Simulation summary

## InPuBr4 (space group C2/c)
r2SCAN+rVV10 results
electron density of states mass: 9.4 m_e
effective density of conduction states at 300 K: 7.2e+20 per cm³
distance to the next conduction band of its spin: 0.00 eV
distance to the conduction bottom of the other spin: 1.68 eV
hole density of states mass: 15 m_e
effective density of valence states at 300 K: 1.4e+21 per cm³

## Rb2TlNpS4 (space group P2/m)
r2SCAN+rVV10 results
electron density of states mass: 4.7 m_e
effective density of conduction states at 300 K: 2.6e+20 per cm³
distance to the next conduction band of its spin: 0.17 eV
hole mass: 1.3 m_e
hole density of states mass: 1.3 m_e
effective density of valence states at 300 K: 3.9e+19 per cm³

## C11H18N2O3S2 (space group P-1)
r2SCAN+rVV10 results
electron density of states mass: 3.4 m_e
effective density of conduction states at 300 K: 1.5e+20 per cm³
distance to the next conduction band: 0.14 eV
hole mass: 32 m_e
hole density of states mass: 11 m_e
effective density of valence states at 300 K: 9.6e+20 per cm³

## Cl5KU (space group C2/c)
r2SCAN+U results
electron density of states mass: 23 m_e
effective density of conduction states at 300 K: 2.7e+21 per cm³
distance to the next conduction band of its spin: 0.30 eV
hole density of states mass: 26 m_e
effective density of valence states at 300 K: 3.4e+21 per cm³
distance to the next valence band of its spin: 0.00 eV

## thallium(I) thiocyanate (TlSCN) (space group Pbcm)
r2SCAN results
electron density of states mass: 0.78 m_e
effective density of conduction states at 300 K: 1.7e+19 per cm³
distance to the next conduction band: 0.00 eV
hole mass: 0.72 m_e
hole density of states mass: 0.72 m_e
effective density of valence states at 300 K: 1.5e+19 per cm³

## C14H8Mn2MoN12 (space group P-1)
r2SCAN+rVV10 results
electron density of states mass: 3.4 m_e
effective density of conduction states at 300 K: 1.6e+20 per cm³
distance to the next conduction band of its spin: 0.10 eV
hole mass: 11 m_e
hole density of states mass: 8.9 m_e
effective density of valence states at 300 K: 6.7e+20 per cm³

## F8Li4U (space group Pnma)
r2SCAN+U results
electron density of states mass: 24 m_e
effective density of conduction states at 300 K: 3e+21 per cm³
distance to the next conduction band of its spin: 0.00 eV
distance to the conduction bottom of the other spin: 0.83 eV
hole density of states mass: 21 m_e
effective density of valence states at 300 K: 2.4e+21 per cm³

## Ca2MgMn2O8·2H2O (space group P-1)
r2SCAN+U results
electron density of states mass: 3.9 m_e
effective density of conduction states at 300 K: 1.9e+20 per cm³
distance to the next conduction band of its spin: 0.13 eV
hole mass: 17 m_e
hole density of states mass: 14 m_e
effective density of valence states at 300 K: 1.3e+21 per cm³

## T2-MgAl2C2 (space group P-3m1)
r2SCAN results
electron density of states mass: 1.3 m_e
effective density of conduction states at 300 K: 3.6e+19 per cm³
distance to the next conduction band: 2.03 eV
hole mass: 0.64 m_e
hole density of states mass: 3.2 m_e
effective density of valence states at 300 K: 1.4e+20 per cm³

## VSiO3 (space group C2/c)
r2SCAN+U results
electron density of states mass: 0.46 m_e
effective density of conduction states at 300 K: 7.9e+18 per cm³
distance to the next conduction band of its spin: 0.54 eV
hole density of states mass: 29 m_e
effective density of valence states at 300 K: 4e+21 per cm³
distance to the next valence band of its spin: 0.04 eV

## CuNaPaSe3 (space group Cmcm)
r2SCAN results
electron density of states mass: 8.2 m_e
effective density of conduction states at 300 K: 5.8e+20 per cm³
distance to the next conduction band of its spin: 0.00 eV
hole density of states mass: 24 m_e
effective density of valence states at 300 K: 3e+21 per cm³
distance to the next valence band of its spin: 0.00 eV

## Cs2UO2(P2O7) (space group Pmmn)
r2SCAN results
electron density of states mass: 37 m_e
effective density of conduction states at 300 K: 5.7e+21 per cm³
distance to the next conduction band: 0.00 eV
hole mass: 7.8 m_e
hole density of states mass: 5.9 m_e
effective density of valence states at 300 K: 3.6e+20 per cm³

## B2InNiO6 (space group P-1)
r2SCAN+U results
electron density of states mass: 3.8 m_e
effective density of conduction states at 300 K: 1.9e+20 per cm³
distance to the next conduction band of its spin: 2.09 eV
hole mass: 2.6 m_e
hole density of states mass: 5.9 m_e
effective density of valence states at 300 K: 3.6e+20 per cm³

## CCuO5Rb5 (space group Pmm2)
r2SCAN results
electron density of states mass: 0.87 m_e
effective density of conduction states at 300 K: 2e+19 per cm³
distance to the next conduction band: 1.11 eV
hole mass: 3.3 m_e
hole density of states mass: 6.4 m_e
effective density of valence states at 300 K: 4e+20 per cm³

## Br2Cs2K2O (space group I4/mmm)
r2SCAN+rVV10 results
electron density of states mass: 0.40 m_e
effective density of conduction states at 300 K: 6.3e+18 per cm³
distance to the next conduction band: 0.60 eV
hole mass: 2.2 m_e
hole density of states mass: 6.4 m_e
effective density of valence states at 300 K: 4.1e+20 per cm³

## C22H20N2O18U2 (space group P-1)
r2SCAN+rVV10 results
electron density of states mass: 9.4 m_e
effective density of conduction states at 300 K: 7.2e+20 per cm³
distance to the next conduction band: 0.04 eV
hole mass: 8.1 m_e
hole density of states mass: 8.2 m_e
effective density of valence states at 300 K: 5.8e+20 per cm³

## C13H14FNO2S2Si (space group P-1)
r2SCAN+rVV10 results
electron density of states mass: 11 m_e
effective density of conduction states at 300 K: 9.4e+20 per cm³
distance to the next conduction band: 0.07 eV
hole mass: 12 m_e
hole density of states mass: 8.9 m_e
effective density of valence states at 300 K: 6.7e+20 per cm³

## Br2Cl4Cs2Ru (space group I4/mmm)
r2SCAN+rVV10 results
electron density of states mass: 13 m_e
effective density of conduction states at 300 K: 1.2e+21 per cm³
distance to the next conduction band of its spin: 0.00 eV
hole mass: 5.8 m_e
hole density of states mass: 4.4 m_e
effective density of valence states at 300 K: 2.4e+20 per cm³

## gallia (Ga2O3) (space group R-3)
r2SCAN results
electron density of states mass: 0.27 m_e
effective density of conduction states at 300 K: 3.5e+18 per cm³
distance to the next conduction band: 3.76 eV
hole mass: 2.7 m_e
hole density of states mass: 8.9 m_e
effective density of valence states at 300 K: 6.6e+20 per cm³

## CrMg2N3 (space group Cmc21)
r2SCAN results
electron density of states mass: 1.8 m_e
effective density of conduction states at 300 K: 6.3e+19 per cm³
distance to the next conduction band of its spin: 0.92 eV
distance to the conduction bottom of the other spin: 0.90 eV
hole mass: 4.8 m_e
hole density of states mass: 4.3 m_e

## I6Li2Sn (space group P-31m)
r2SCAN+rVV10 results
electron density of states mass: 0.81 m_e
effective density of conduction states at 300 K: 1.8e+19 per cm³
distance to the next conduction band: 3.74 eV
hole mass: 1.4 m_e
hole density of states mass: 5.9 m_e
effective density of valence states at 300 K: 3.6e+20 per cm³

## Br8Ga2In (space group C2/m)
r2SCAN+rVV10 results
electron density of states mass: 3.7 m_e
effective density of conduction states at 300 K: 1.8e+20 per cm³
distance to the next conduction band of its spin: 1.32 eV
hole mass: 6.8 m_e
hole density of states mass: 9.8 m_e
effective density of valence states at 300 K: 7.7e+20 per cm³

## AlCrSe3 (space group Pnma)
r2SCAN results
electron density of states mass: 1.1 m_e
effective density of conduction states at 300 K: 2.9e+19 per cm³
distance to the next conduction band of its spin: 0.00 eV
distance to the conduction bottom of the other spin: 0.73 eV
hole mass: 4.9 m_e
hole density of states mass: 5.1 m_e

## BrFeO2 (space group P2/c)
r2SCAN+U results
electron density of states mass: 3.0 m_e
effective density of conduction states at 300 K: 1.3e+20 per cm³
distance to the next conduction band of its spin: 0.09 eV
hole mass: 0.67 m_e
hole density of states mass: 0.93 m_e
effective density of valence states at 300 K: 2.2e+19 per cm³

## B4BiCr3O12 (space group R32)
r2SCAN+U results
electron density of states mass: 4.4 m_e
effective density of conduction states at 300 K: 2.3e+20 per cm³
distance to the next conduction band of its spin: 0.02 eV
distance to the conduction bottom of the other spin: 0.50 eV
hole mass: 1.6 m_e
hole density of states mass: 0.92 m_e

## C3H13Cl2N3OPt (space group P-1)
r2SCAN+rVV10 results
electron density of states mass: 4.6 m_e
effective density of conduction states at 300 K: 2.4e+20 per cm³
distance to the next conduction band: 0.00 eV
hole mass: 1.2 m_e
hole density of states mass: 5.7 m_e
effective density of valence states at 300 K: 3.4e+20 per cm³

## Zn(IO3)2·2H2O (space group P-1)
r2SCAN+rVV10 results
electron density of states mass: 1.1 m_e
effective density of conduction states at 300 K: 2.8e+19 per cm³
distance to the next conduction band: 0.23 eV
hole mass: 3.4 m_e
hole density of states mass: 5.7 m_e
effective density of valence states at 300 K: 3.4e+20 per cm³

## F7IrLa (space group P21/c)
r2SCAN results
electron density of states mass: 36 m_e
effective density of conduction states at 300 K: 5.5e+21 per cm³
distance to the next conduction band of its spin: 0.00 eV
hole mass: 24 m_e
hole density of states mass: 18 m_e
effective density of valence states at 300 K: 1.9e+21 per cm³

## Eu2I5K (space group P21/c)
r2SCAN+rVV10 results
electron density of states mass: 0.96 m_e
effective density of conduction states at 300 K: 2.4e+19 per cm³
distance to the next conduction band of its spin: 0.01 eV
distance to the conduction bottom of the other spin: 0.42 eV
hole density of states mass: 33 m_e
effective density of valence states at 300 K: 4.8e+21 per cm³

## CaO6Rh3 (space group P21/m)
r2SCAN results
electron density of states mass: 10 m_e
effective density of conduction states at 300 K: 8.4e+20 per cm³
distance to the next conduction band of its spin: 0.74 eV
hole mass: 17 m_e
hole density of states mass: 11 m_e
effective density of valence states at 300 K: 9.4e+20 per cm³

## C15H15MnN4O5 (space group P-1)
r2SCAN+rVV10 results
electron density of states mass: 6.7 m_e
effective density of conduction states at 300 K: 4.4e+20 per cm³
distance to the next conduction band: 0.00 eV
hole mass: 45 m_e
hole density of states mass: 17 m_e
effective density of valence states at 300 K: 1.8e+21 per cm³

## Ca2CrNbO6 (space group I4/m)
r2SCAN+U results
electron density of states mass: 2.0 m_e
effective density of conduction states at 300 K: 6.9e+19 per cm³
distance to the next conduction band of its spin: 0.05 eV
hole mass: 4.9 m_e
hole density of states mass: 8.2 m_e
effective density of valence states at 300 K: 5.8e+20 per cm³